pristine Co(0001), ordered monolayer of the carboxylic acid C13H26O2 (R-COOH → RCOO* + ½ H2, R = dodecyl), 4.76 molecules per nm², 1 per cell | BEEF-vdW on rev-vdW-DF2 geometries (remark: not checked against measurements; uncertain by about 0.2 μB) | adsorption-induced change in the spin magnetic moment of the ferromagnetic slab 0.0 μB per molecule